DFT results

formula & space group & case & method & remark & calculated band gap [eV] \\
\hline
Mg3ZnPb2S4Se2 & P1 & +1.5% biaxial strain in the (001) plane, other dimensions held & TPSSh & - & 2.60 \\
Sn4Hg3PbSe2Te6 & Pm & - & PBEsol & - & 0.00 \\
rhombohedral Pb4Hg3S6Se & R3m, No. 160 & using the Cd4Hg3S6Se cell parameters & PBEsol & doubtful: the gap is so narrow that the bands may be crossed or inverted & 0.04 \\
orthorhombic SnSiGe2 & Pmc2_1, No. 26 & - & sX-LDA & doubtful: the gap is so narrow that the bands may be crossed or inverted & 0.03 \\
trigonal NiPt3O8 & P-3m1, No. 164 & (0001) biaxial strain, ε = +2.25% & B3PW91 & - & 2.17 \\
monoclinic C4H10N4Se2 & P2_1/c, No. 14 & - & HSE06+D3 & - & 3.66 \\
CsY2TlSe4 & P-6m2 & - & HSE06 & - & 2.34 \\
trigonal AsAlNSb & P3m1, No. 156 & using the InAlNSb cell parameters & LDA & - & 0.00 \\